Computed values

Task: estimate the mBJ result for Zn4Se3Te (P3m1, no. 156).
Answer: direction-averaged hole mass mh (harmonic mean) 0.406 mₑ

Task: estimate the PBE+D3(BJ) result for Ga3InSe4 (P3m1, no. 156).
Answer: direction-averaged hole mass mh (harmonic mean) 0.174 mₑ

Q: What does PW91 give for Al2AsSb (R3m, no. 160)?
A: The direction-averaged hole mass mh (harmonic mean) is 0.178 mₑ.

Task: estimate the PBE+D3(BJ) result for SnO (Pmn21) (+1% uniaxial strain along [001]).
Answer: direction-averaged hole mass mh (harmonic mean) 0.884 mₑ

Q: What does PBEsol give for ScInBN3 (Cm, no. 8)?
A: The direction-averaged hole mass mh (harmonic mean) is 1.093 mₑ.

Q: What does rVV10 give for Pb2SiN2Cl2 (C2/m, no. 12)?
A: The direction-averaged hole mass mh (harmonic mean) is 1.300 mₑ.

Task: estimate the LDA result for AuAlO2 (R-3m).
Answer: direction-averaged hole mass mh (harmonic mean) 0.373 mₑ, polycrystalline shear modulus in the Voigt-Reuss-Hill approximation 80.06 GPa, VRH-averaged elastic modulus E 212.9 GPa, c11 341.2 GPa and c12 109.8 GPa

Task: estimate the PBEsol result for NbPb2ScO6 (Pmm2, no. 25) (remark: doubtful).
Answer: direction-averaged hole mass mh (harmonic mean) 0.547 mₑ

Q: What does revPBE give for an atomically thin sheet of Bi2ZnTe4 (+2.4% biaxial strain in its plane) (remark: doubtful)?
A: The direction-averaged hole mass mh (harmonic mean) is 0.457 mₑ.

Task: estimate the PBE+rVV10L result for NbBr5 (I4/m, no. 87) (remark: doubtful).
Answer: direction-averaged hole mass mh (harmonic mean) 1.953 mₑ

Q: What does optB86b-vdW give for AlLuO3 (R32, no. 155)?
A: The direction-averaged hole mass mh (harmonic mean) is 1.636 mₑ.

Task: estimate the PBE result for Cd2Mg2S3Se (P3m1, no. 156).
Answer: direction-averaged hole mass mh (harmonic mean) 0.443 mₑ